First-principles data

1. YNbRh2Bi2 [Pmn21]: r²SCAN Froehlich coupling parameter of the electron polaron 0.310, polaron binding energy for electrons 7.8 meV, polaron effective mass m*_p (electron) 0.89 m_e, Fröhlich coupling constant α for holes 0.265, hole polaron stabilization energy 6.6 meV, m* (hole polaron) 0.55 m_e
2. orthorhombic Cs4Zn3F10 [Cmce]: r²SCAN Froehlich coupling parameter of the electron polaron 4.62, polaron binding energy for electrons 152 meV, polaron effective mass m*_p (electron) 1.6 m_e, Fröhlich coupling constant α for holes 30.5, ⟨ħω_LO⟩ 31 meV